Computed values

HSE06 hybrid DFT gives ordered Li₂Si₀.₅Ge₀.₅Te₃ (space group Pmm2, orthorhombic) ((1+1) SL) a Ge–neighbour distance averaged over the 4 closest atoms of 2.614 Å.